{"formula": "DyAgSn", "sg": "#186", "xc": "r2SCAN meta-GGA", "mean ε2 over 800–2500 nm (interband only, no Drude term)": 12}
{"formula": "Rb3Tb2YO6", "sg": "#12", "xc": "r2SCAN meta-GGA", "minimum Y–O interatomic distance [angstrom]": 2.31, "minimum Tb–O interatomic distance [angstrom]": 2.33, "minimum Rb–O interatomic distance [angstrom]": 2.92}
{"formula": "Rb3Dy2TmTe6", "sg": "#12", "xc": "r²SCAN+rVV10", "remark": "4f levels left out", "distance to the convex hull [meV/atom]": 0.0, "density ρ [g/cm3]": 5.78}
{"formula": "La2AgAl", "sg": "#123", "xc": "r2SCAN meta-GGA", "interband contribution to ε2 at 0.5 eV": 33, "interband contribution to ε2 at 0.75 eV": 34, "interband contribution to ε2 at 1 eV": 33, "interband contribution to ε2 at 1.25 eV": 37, "interband contribution to ε2 at 1.5 eV": 32, "interband contribution to ε2 at 2 eV": 22}
{"formula": "ScMgIr", "sg": "#189", "xc": "r2SCAN meta-GGA", "L* value": 79, "CIELAB a*": 1, "b*": 0.00, "chroma (C*ab)": 1}
{"formula": "AsHSe2", "sg": "#2", "xc": "r²SCAN+rVV10", "Bader volume averaged over As sites [Å³]": 20.2, "Bader volume averaged over H sites [Å³]": 7.2, "Bader volume averaged over Se sites [Å³]": 30.6}
{"formula": "CaCo2Ge2", "sg": "#129", "xc": "r2SCAN meta-GGA", "net magnetic moment μ [μB/atom]": 0.0}
{"formula": "La2NiPdGe4", "sg": "#38", "xc": "r2SCAN meta-GGA", "single-crystal elastic constant C11 [GPa]": 151, "single-crystal elastic constant C12 [GPa]": 62.9, "single-crystal elastic constant C13 [GPa]": 84.9, "single-crystal elastic constant C22 [GPa]": 141, "single-crystal elastic constant C23 [GPa]": 70.6, "single-crystal elastic constant C33 [GPa]": 163}
{"formula": "SrZnIn4", "sg": "Cmcm", "xc": "r2SCAN meta-GGA", "450 nm reflectance [%]": 72, "550 nm reflectance [%]": 73, "633 nm reflectance [%]": 75, "650 nm reflectance [%]": 75}
{"formula": "Mg4Pt2Ga3", "sg": "#12", "xc": "r2SCAN meta-GGA", "(ρλ)_max (worst transport axis) [×10⁻¹⁶ Ω m²]": 26.5}
{"formula": "Rb2KPdO2", "sg": "#58", "xc": "r²SCAN+rVV10", "minimum Pd–O interatomic distance [angstrom]": 1.95, "minimum Rb–O interatomic distance [angstrom]": 2.72, "minimum K–O interatomic distance [angstrom]": 2.81}
{"formula": "Sr3Rh2Cu", "sg": "#167", "xc": "r2SCAN meta-GGA", "interband contribution to ε2 at 3 eV": 7.7, "interband contribution to ε2 at 5 eV": 4.0}
{"formula": "YZrSi2", "sg": "#38", "xc": "r2SCAN meta-GGA", "average Bader charge of Y [e]": 1.51, "average Bader charge of Zr [e]": 1.27, "average Bader charge of Si [e]": -1.39}
{"formula": "RbIn3Br4", "sg": "#65", "xc": "r²SCAN+rVV10", "average Bader charge of Rb [e]": 0.83, "average Bader charge of In [e]": 0.72, "average Bader charge of Br [e]": -0.75}
{"formula": "Mg2Fe3Ge4", "sg": "#69", "xc": "r2SCAN meta-GGA", "principal EFG component Vzz at the Mg site [×10²¹ V/m²]": -0.61, "Mg quadrupolar asymmetry parameter ηQ": 0.91, "magnitude of e²qQ/h at the Mg site [MHz]": 2.92, "highest-frequency Mg NQR line [MHz]": 0.785, "principal EFG component Vzz at the Ge site [×10²¹ V/m²]": -10.5, "Ge quadrupolar asymmetry parameter ηQ": 0.16}
{"formula": "Sc2TaRu3", "sg": "#123", "xc": "r2SCAN meta-GGA", "ΔHf [eV/atom]": -0.7}